First-principles data

[ωB97X-D3(BJ)] gaseous WF3(NH2)⁺, doublet, cation of: amidotrifluorotungsten: ∠(F–W–N)_max = 104 degrees
[ωB97X-D3(BJ)] gaseous WF5(NHtBu), name: (tert-butylamido)pentafluorotungsten: ∠(F–W–N)_max = 176 degrees